First-principles data

C₂N₂NaRh [No. 8] | r2SCAN meta-GGA | formation energy -0.15 eV/atom
Pd2CuZn [P4/mmm], no spin | r2SCAN meta-GGA | crystal density 10.50 g/cm3 | E_coh 3.80 eV/atom | density of states at the Fermi level 0.177 per eV per atom
Sr3Ta5O15 [P4/mmm] | r2SCAN meta-GGA | crystal density 7.47 g/cm3 | energy relative to the most stable decomposition products 24 meV atom⁻¹ | E_coh 7.07 eV/atom | density of states at the Fermi level 0.17 per eV per atom
γ-In₂Se₃ | r2SCAN+rVV10 | formation energy -0.67 eV/atom; vs expt.: In2Se3 (hexagonal): formation enthalpy -343 kJ/mol, or -0.711 eV/atom
TaMn3Al2 [I4/mmm] | r2SCAN meta-GGA | maximum local magnetic moment 3.29 μ_B | magnetization 1.10 T | abs(P(EF)) 1 % | FM stabilisation energy against the most favourable competing order 18 meV per magnetic atom
NSbTi₂ [No. 194] | r2SCAN meta-GGA | net magnetization 0.00 Bohr magnetons per atom
SmPt2B [P6222] | DFT (PBE) | crystal density 13.45 g/cm3 | energy relative to the most stable decomposition products -63 meV atom⁻¹ | density of states at the Fermi level 0.25 per eV per atom
Rb2LuYO4 [P2/m] | r2SCAN meta-GGA | formation energy -2.95 eV/atom
BBrNi₂O₆ [No. 146] | r2SCAN+U | atomic volume 10.3 Å3/atom
Al₂B₂Fe₃ [No. 65] | r2SCAN meta-GGA (remark: the magnetic order is undecided) | maximum local magnetic moment 1.78 μ_B | magnetization 0.00 T | abs(P(EF)) 0.0 % | FM stabilisation energy against the most favourable competing order -1 meV per magnetic atom
double perovskite Ba₂LuNbO₆ | HSE06 hybrid DFT | formation energy -3.21 eV/atom
Cl₆LuY [No. 146] | DD-r2SCANH with spin-orbit coupling | offset of the lowest direct gap above the band gap computed with DD-r²SCANH 0.28 eV
AgI₆LiPd [No. 5] | r2SCAN+rVV10 | crystal density 5.69 g/cm3 | energy relative to the most stable decomposition products 12 meV atom⁻¹ | E_coh 2.44 eV/atom
K3Tl2Bi3 [Cmcm] | r2SCAN+rVV10 | computed band gap 0.00 eV
InSc₃ [No. 221] | DFT (PBE) | formation energy -0.29 eV/atom
Cl₆MnRb₂ [No. 225] | HSE06 hybrid DFT | computed band gap 2.12 eV